Computed values

With HSE06, we obtain for Pt on Si's site next to interstitial Li in diamond cubic Si (Fd-3m) (charge 0, spin 1/2, about C1 symmetry) (remark: the ground state is unsure) a net spin on all the Li atoms of 0.01 electrons, a net spin on all the Pt atoms of 0.24 electrons and a net spin on all the Si atoms of 0.75 electrons.